{"compound": "Al-site-doped AlP (F-43m) with 7.6×10²⁰ Zn atoms per cm³ (3.12% of that sublattice)", "system": "without spin-orbit coupling, periodic arrangement of neutral dopant atoms, undoped bulk r2SCAN cell dimensions", "method": "TASK on r2SCAN geometries", "remark": "not checked against measurements", "Fermi level below the valence band edge (undoped host with as many holes in rigid bands) [eV]": 0.132, "density of states at the Fermi level (undoped host with as many holes in rigid bands) [per eV per cm³]": 8.3e+21}
{"compound": "Be-doped BAs (F-43m, 3.12% of B sites substituted, 1.1×10²¹ cm⁻³)", "system": "without spin-orbit coupling, periodic arrangement of neutral dopant atoms, undoped bulk r2SCAN cell dimensions", "method": "DFT (r2SCAN)", "remark": "not checked against measurements", "Fermi level below the valence band edge (undoped host with as many holes in rigid bands) [eV]": 0.391, "density of states at the Fermi level (undoped host with as many holes in rigid bands) [per eV per cm³]": 4.7e+21}
{"compound": "MoTe2 (2H polytype, P63/mmc) containing 2.6×10²⁰ Ta atoms per cm³ on 2% of its Mo lattice sites", "system": "bulk layered material, ordered neutral dopants, lattice constants fixed at pristine r2SCAN+rVV10 values, SOC neglected", "method": "TASK on r2SCAN+rVV10 geometries", "remark": "not checked against measurements; the sampled k-points may miss some valleys", "Fermi level below the valence band edge (undoped host with as many holes in jellium) [eV]": 0.090}
{"compound": "ZnSe (F-43m) with P on 6.25% of the Se sites (1.4×10²¹ cm⁻³)", "system": "periodic array of neutral dopants, at the undoped r2SCAN lattice, no spin-orbit coupling", "method": "HSE06 on r2SCAN geometries", "remark": "not checked against measurements", "Fermi level below the valence band edge (undoped host with as many holes in rigid bands) [eV]": 0.231, "density of states at the Fermi level (undoped host with as many holes in rigid bands) [per eV per cm³]": 9.2e+21}
{"compound": "Sb-site-doped AlSb (F-43m) with 2.7×10²⁰ Ge atoms per cm³ (1.56% of that sublattice)", "system": "neutral dopants in a periodic supercell, lattice constants fixed at the undoped r2SCAN+rVV10 values, without SOC", "method": "DFT (r2SCAN)", "remark": "not checked against measurements", "Fermi level below the valence band edge (undoped host with as many holes in jellium) [eV]": 0.110}
{"compound": "Ge-site-doped SiGe (F-43m) with 7.3×10²⁰ Be atoms per cm³ (3.12% of that sublattice)", "system": "periodically doped ordered alloy, neutral impurities, r2SCAN cell parameters from before doping, excluding SOC", "method": "DFT (r2SCAN)", "remark": "not checked against measurements", "Fermi level below the valence band edge (undoped host with as many holes in jellium) [eV]": 0.447}
{"compound": "MoTe2 (2H polytype, P63/mmc) containing 2.6×10²⁰ Sb atoms per cm³ on 1% of its Te lattice sites", "system": "bulk layered material, ordered neutral dopants, lattice constants fixed at pristine r2SCAN+rVV10 values, SOC neglected", "method": "r2SCAN on r2SCAN+rVV10 geometries", "remark": "not checked against measurements; the sampled k-points may miss some valleys", "Fermi level below the valence band edge (undoped host with as many holes in jellium) [eV]": 0.096}
{"compound": "crystalline Si3Ge (P-4m2) with 3.8×10²⁰ cm⁻³ of Tl impurities at 3.12% Ge-site occupancy", "system": "periodically doped ordered alloy, neutral impurities, r2SCAN cell parameters from before doping, excluding SOC", "method": "TASK on r2SCAN geometries", "remark": "not checked against measurements", "Fermi level below the valence band edge (undoped host with as many holes in jellium) [eV]": 0.209}
{"compound": "InP (F-43m) with Ca on 3.12% of the In sites (6.1×10²⁰ cm⁻³)", "system": "periodic array of neutral dopants, at the undoped r2SCAN+rVV10 lattice, no spin-orbit coupling", "method": "DFT (r2SCAN)", "remark": "not checked against measurements", "Fermi level below the valence band edge (undoped host with as many holes in rigid bands) [eV]": 0.175, "density of states at the Fermi level (undoped host with as many holes in rigid bands) [per eV per cm³]": 5.3e+21}
{"compound": "Zn-site-doped ZnTe (F-43m) with 2.8×10²⁰ Na atoms per cm³ (1.56% of that sublattice)", "system": "neutral dopants in a periodic supercell, lattice constants fixed at the undoped r2SCAN+rVV10 values, without SOC", "method": "TASK on r2SCAN geometries", "remark": "not checked against measurements", "Fermi level below the valence band edge (undoped host with as many holes in jellium) [eV]": 0.104}
{"compound": "Si-doped GaP (F-43m, 6.25% of P sites substituted, 1.5×10²¹ cm⁻³)", "system": "without spin-orbit coupling, periodic arrangement of neutral dopant atoms, undoped bulk r2SCAN cell dimensions", "method": "HSE06 on r2SCAN geometries", "remark": "not checked against measurements", "Fermi level below the valence band edge (undoped host with as many holes in jellium) [eV]": 0.346}
{"compound": "crystalline Si3Ge (P-4m2) with 1.9×10²⁰ cm⁻³ of Ga impurities at 0.521% Si-site occupancy", "system": "ordered alloy, periodic neutral dopants, site beside 2 Si and 2 Ge, undoped r2SCAN lattice, site symmetry mm2, no SOC", "method": "TASK on r2SCAN geometries", "remark": "not checked against measurements; another form is close in energy, and other methods may prefer it", "Fermi level below the valence band edge (undoped host with as many holes in jellium) [eV]": 0.138}
{"compound": "HfS2, P-3m1 phase, with 5.56% of S replaced by N (1.7 × 10^21 cm^-3)", "system": "bulk layered material, ordered neutral dopants, lattice constants fixed at pristine r2SCAN+rVV10 values, SOC neglected", "method": "r2SCAN on r2SCAN+rVV10 geometries", "remark": "not checked against measurements", "Fermi level below the valence band edge (undoped host with as many holes in jellium) [eV]": 0.254}